{"formula": "aqueous ring-opening hydrolysis of Si(NH2)2NH(SiH2NH) (a cluster representing silicon nitride) via H3PO4-assisted Si–N cleavage at Si(NH2)2-NH", "case": "microsolvated by 3 extra waters, 1 mol/L etchant, associative route", "xc": "PBE0-D3(BJ)/SMD//B3LYP-D4", "remark": "this method missed its lab check; ωB97M-V's Si-N barriers are far below those from measured etch rates", "Gibbs free energy barrier at 25 °C (largest rise from the reactants or any preceding minimum) [kJ mol⁻¹]": 15.3, "per-bond log10 TST rate (rate in s⁻¹) for 1 M etchant at T = 25 °C": 10.1}
{"formula": "RuHF4* dissociation to RuF4* + H* on the RuAl(110) surface exposing both Al and Ru", "xc": "harmonic transition-state theory on r2SCAN+rVV10//rev-vdW-DF2", "remark": "the same calculation in rev-vdW-DF2 missed its lab check on barriers; the slab's lower magnetic state isn't used", "log₁₀ of the forward rate constant k_f (s⁻¹) at 200 °C": 12.6, "log₁₀ of the forward rate constant k_f (s⁻¹) at 300 °C": 12.8, "log₁₀ of the forward rate constant k_f (s⁻¹) at 400 °C": 13.0}
{"formula": "HF-modified Ge(100) (3.1 HF nm⁻² added to the bare p(2×2) buckled-dimer surface)", "case": "recoil ejection of F from the surface, 1.28 nm² slab at 0 K, outermost F with 1 bond to substrate Ge, launched at 5.242 eV along the outward normal, single run", "xc": "r2SCAN molecular dynamics", "change in potential energy ΔU at t = 7.74 fs [eV]": 1.31, "change in potential energy ΔU at t = 16.64 fs [eV]": 2.64, "change in potential energy ΔU at t = 27.14 fs [eV]": 3.45, "change in potential energy ΔU at t = 40.64 fs [eV]": 3.94, "change in potential energy ΔU at t = 57.14 fs [eV]": 4.24}
{"formula": "gaseous TaCl4(NC4H8)", "case": "name: tetrachloro(pyrrolidino)tantalum", "xc": "binary-encounter-Bethe (BEB) theory on G0W0 levels//ωB97X-D3(BJ)", "remark": "not checked against measurements", "ionization rate constant K_iz for Maxwellian electrons at T_e = 2 eV [m³/s]": 6.4e-16, "ionization rate constant K_iz for Maxwellian electrons at T_e = 3 eV [m³/s]": 5.9e-15, "ionization rate constant K_iz for Maxwellian electrons at T_e = 5 eV [m³/s]": 4.1e-14, "ionization rate constant K_iz for Maxwellian electrons at T_e = 10 eV [m³/s]": 2.2e-13}
{"formula": "α-quartz SiO2(0001) with a bare, siloxane-reconstructed surface", "case": "etch step (*O)2SiF2 + HF(g) + H2O(g) → (*O)SiF3 + *OH + H2O(g) (HF breaking the Si-O back bond, with H2O as the proton's relay; once the site has reacted with 2 HF), in-plane cell area of 1.44 nm²", "xc": "r2SCAN+rVV10", "remark": "one edge is a state of the slab's back", "vacuum-referenced energy of the slab's lowest unoccupied state after reaction and desorption of any volatile product [eV]": -2.39}
{"formula": "monoclinic zirconia", "sg": "P21/c", "case": "point defect Zn_Zr, total magnetic moment 2 μB for q = +2 and 1 μB for q = +1", "xc": "HSE06", "remark": "the same atoms are lower as another defect; one charge is never the lowest (negative U)", "ΔQ in the one-dimensional configuration coordinate diagram (+2/+1) [amu^½ Å]": 3.45, "max. atomic displacement, +2/+1 [Å]": 0.33}
{"formula": "P substituting for N in an isolated β-ZrNCl monolayer", "xc": "rev-vdW-DF2", "remark": "one charge is never the lowest in HSE06 (negative U); such values missed their lab check", "(+1/+2) level relative to the valence band maximum [eV]": 1.11, "(+1/+2) level's depth below the conduction band minimum [eV]": 0.80, "ε(+2/+1) vs. vacuum [eV]": -5.77, "(0/+1) level relative to the valence band maximum [eV]": 0.29, "donor ionization energy (0/+1) [eV]": 1.62, "ε(+1/0) vs. vacuum [eV]": -6.58}
{"formula": "clean surface of Al2O3 in the amorphous phase", "case": "surface Al atom (bonded to 3 O, and to Cl of the adsorbate; 0.3 Å below the adsorbate-free surface's top heavy atom) beside intact adsorbed SiH2Cl2, adsorbate coverage of 0.90 per nm²", "xc": "r2SCAN+rVV10", "remark": "one small patch, and a learned potential made the glass; at best metastable, as a reacted form is lower", "shortest Al-O bond distance [Å]": 1.68, "longest Al–O bond length [Å]": 1.79, "length of the Al-Cl bond to the adsorbed species [Å]": 2.48}